DFT results

vdW-DF3-opt2 predicts that LiDyS2 (space group P63mc) has a V/N of 20 A^3/atom. r2SCAN predicts that CsAgF4 (cesium tetrafluoroargentate(III)) (space group C2/m, #12) has a V/N of 22 A^3/atom. r2SCAN predicts that GaAg2Sc (space group Fm-3m, #225) has a V/N of 18 A^3/atom. HSE06 predicts that Pb3BaCl4F4 (space group P4mm, #99) has a V/N of 21 A^3/atom.